First-principles data

r2SCAN gives Zr₂Rh₂Sn (space group P4/mbm) an ε′(633 nm) of 6.6 and an optical dielectric constant (imaginary part, 633 nm) of 22.